Computed values

* TiV$_{2}$O$_{6}$ (P4$_{2}$/mnm, #136): DFT-HSE06 theoretical E$_{g}$ (direct) 2.14 eV, mass density 4.59 g/cm³
* SiTe (Cmc21): DFT-HSE06 theoretical E$_{g}$ (direct) 1.08 eV
* lithium manganese hydride (Li2MnH4) (Cmmm): r2SCANh theoretical E$_{g}$ (direct) 2.02 eV, mass density 1.76 g/cm³, formation energy ΔE$_{cp}$ relative to the most competing phases 0 meV per atom
* spinel Lu$_{2}$MnSe$_{4}$: DFT-HSE06 theoretical E$_{g}$ (direct) 2.17 eV, theoretical fundamental gap including spin–orbit effects 2.06 eV